DFT results

## SrIn5Al [P4/mmm]
r2SCAN results
interband contribution to ε_2 at 0.5 eV: 129
interband contribution to ε_2 at 0.75 eV: 56
interband contribution to ε_2 at 1 eV: 42
interband contribution to ε_2 at 1.25 eV: 36
interband contribution to ε_2 at 1.5 eV: 28
interband contribution to ε_2 at 2 eV: 16

## Pd4Cu2B [C2/m]
r2SCAN results
interband contribution to ε_2 at 3 eV: 8.6
interband contribution to ε_2 at 5 eV: 5.7

## Cr5B2P [I4/mcm]
r2SCAN results
interband contribution to ε_2 at 0.5 eV: 72
interband contribution to ε_2 at 0.75 eV: 51
interband contribution to ε_2 at 1 eV: 44
interband contribution to ε_2 at 1.25 eV: 33
interband contribution to ε_2 at 1.5 eV: 32
interband contribution to ε_2 at 2 eV: 24

## CaLaY2Bi4 [P2/m]
r²SCAN+rVV10 results
interband contribution to ε_2 at 3 eV: 8.3
interband contribution to ε_2 at 5 eV: 8.9

## Ti2GeN [R-3m]
r2SCAN results
interband contribution to ε_2 at 3 eV: 11
interband contribution to ε_2 at 5 eV: 8.2

## SrPt2B [P6222]
r2SCAN results
interband contribution to ε_2 at 0.5 eV: 77
interband contribution to ε_2 at 0.75 eV: 28
interband contribution to ε_2 at 1 eV: 19
interband contribution to ε_2 at 1.25 eV: 28
interband contribution to ε_2 at 1.5 eV: 23
interband contribution to ε_2 at 2 eV: 15

## TiCoPtZn [F-43m]
r2SCAN results
interband contribution to ε_2 at 0.5 eV: 50
interband contribution to ε_2 at 0.75 eV: 17
interband contribution to ε_2 at 1 eV: 19
interband contribution to ε_2 at 1.25 eV: 18
interband contribution to ε_2 at 1.5 eV: 19
interband contribution to ε_2 at 2 eV: 26

## WMnRu2 [Fm-3m]
r2SCAN results
interband contribution to ε_2 at 3 eV: 36
interband contribution to ε_2 at 5 eV: 14

## Y7Pt2Se2 [Imm2]
r2SCAN results
interband contribution to ε_2 at 0.5 eV: 35
interband contribution to ε_2 at 0.75 eV: 30
interband contribution to ε_2 at 1 eV: 24
interband contribution to ε_2 at 1.25 eV: 21
interband contribution to ε_2 at 1.5 eV: 20
interband contribution to ε_2 at 2 eV: 13

## CrAl3 [I4/mmm]
r2SCAN results
interband contribution to ε_2 at 3 eV: 23
interband contribution to ε_2 at 5 eV: 12

## Li2Si [R-3m]
r2SCAN results
interband contribution to ε_2 at 0.5 eV: 0.04
interband contribution to ε_2 at 0.75 eV: 9.2
interband contribution to ε_2 at 1 eV: 8.6
interband contribution to ε_2 at 1.25 eV: 6.2
interband contribution to ε_2 at 1.5 eV: 7.3
interband contribution to ε_2 at 2 eV: 2.4

## Zr2CuN [Cmcm]
r2SCAN results
interband contribution to ε_2 at 0.5 eV: 38
interband contribution to ε_2 at 0.75 eV: 35
interband contribution to ε_2 at 1 eV: 33
interband contribution to ε_2 at 1.25 eV: 31
interband contribution to ε_2 at 1.5 eV: 28
interband contribution to ε_2 at 2 eV: 17